First-principles data

r²SCAN predicts that monoclinic Na6SiWO8 (space group P2, no. 3) has an effective mass of electrons of 3.60 m₀. GGA-PBE gives orthorhombic FePdB2 (space group Amm2, no. 38) (constrained to the FeNiB2 lattice) a magnetization M of 0.3 μB/atom.